DFT results

According to DFT-r2SCAN, the zirconium gallium nitride Zr₄GaN₂ [Cmcm, No. 63] has an a-axis resistivity at 300 K of 20 μΩ-cm, a ρ_b(300 K) of 68 μΩ-cm and a ρ_c(300 K) of 66 μΩ-cm.
At the PBEsol+SOC level, the hafnium palladium arsenide HfPdAs [P6̄2m, No. 189] shows an a-axis resistivity at 300 K of 110 μΩ-cm and a ρ_c(300 K) of 76 μΩ-cm.